Compound	Space group	Case	Method	Net moment [μB/atom]
Co₂LiSi	Fm-3m	lattice fixed to that of MnCo₂Si	DFT (r2SCAN)	0.0
Mn2InAl	P4/mmm	on the lattice of Mn2InGa	hybrid DFT (HSE06)	2.1